{"compound": "unpassivated a-HfO2 slab without adsorbates", "system": "reaction Hf(NMe2)4 → Hf(NMe2)3* + NMe2* (Hf(NMe2)4 = tetrakis(dimethylamido)hafnium) at a full inhibitor layer of butanethiol (bound by BuSH → C4H9S* + H*; 0.8 per nm²), supercell area of 1.19 nm²", "method": "HSE06-D3(BJ)//r2SCAN+rVV10", "remark": "not checked against measurements; one patch of a glass that a learned potential made", "ΔEr for forming the adsorbed products from the non-interacting reactants [eV]": -2.49}
{"compound": "clean Ru(0001)", "system": "reaction TiBr4 → TiBr3* + Br* at a full inhibitor layer of aniline (bound by aniline → C6H6N* + ½ H2; 1.9 per nm²), less one molecule per cell,, supercell area of 1.57 nm²", "method": "optB88-vdW//r2SCAN+rVV10", "remark": "not checked against measurements; other bonds change too", "ΔEr for forming the adsorbed products from the non-interacting reactants [eV]": -3.92}
{"compound": "pristine TiN(100)", "system": "reaction SiMe2(nOct)(NMe2) → C12H28NSi* + H* (by C-H scission, on the surface's metal atoms; SiMe2(nOct)(NMe2) = (dimethylamino)dimethyl(octyl)silane), supercell area of 1.78 nm²", "method": "r2SCAN+rVV10", "remark": "not checked against measurements", "ΔEr for forming the adsorbed products from the non-interacting reactants [eV]": -1.18}
{"compound": "α-cristobalite SiO2(101) with 4.9 Cl per nm²", "system": "reaction Cl* + HfCp(NMe2)3 → NMe2* + Hf(C5H5)Cl(NMe2)2 (HfCp(NMe2)3 = (cyclopentadienyl)tris(dimethylamido)hafnium), 1.63 nm² cell", "method": "r2SCAN+rVV10", "remark": "not checked against measurements", "ΔEr for forming the adsorbed products from the non-interacting reactants [eV]": -1.53, "ΔE, separated reactants → separated products [eV]": -1.10, "E_des of the gaseous product [eV]": 0.44}